DFT results

DFT-r2SCAN gives LiMgScNb6O11 (P3m1) a bulk modulus of 175 GPa.
DFT-r2SCAN predicts that Co3PtN (P6_3/mmc) has a shear modulus of 63 GPa and a Young's modulus of 173 GPa.
DFT-r2SCAN predicts that Ba6PdCu (P-31c) has a bulk modulus of 12 GPa.
DFT-r2SCAN gives Zr2CdB3 (P-3m1) an energy of formation of -0.8 eV per atom.